Task: estimate the HSEsol result for In₄Sn₄Bi₃Sb (P-43m).
Answer: calculated E_gap 0.0 eV

Q: What does DFT-HSE06 give for InSO₃H (P-1)?
A: The calculated E_gap is 3.2 eV.

Q: What does r2SCAN+D3(BJ)-ATM give for a v_Sr× center (16-fold site) in SrPd₂Ga (R-3m) (48-atom cell)?
A: The DOS within ~0.4 eV of EF is 0.387 states/eV per atom.

Task: estimate the DFT-r2SCAN result for the (11-20) face of ordered In₀.₆Ga₀.₄P₀.₂Sb₀.₈ (R3m) (4.4 Å film).
Answer: average nearest-neighbor distance 2.599 Å, z_max − z_min of the slab's atomic positions 3.162 Å and smallest interatomic separation 2.298 Å